First-principles data

TmYAg2Se4 (Cmm2) by r²SCAN => mean Bader effective charge Q<sub>B</sub> of Ag 0.27 e, mean Bader effective charge Q<sub>B</sub> of Tm 1.93 e, mean Bader effective charge Q<sub>B</sub> of Y 1.98 e, mean Bader effective charge Q<sub>B</sub> of Se -1.11 e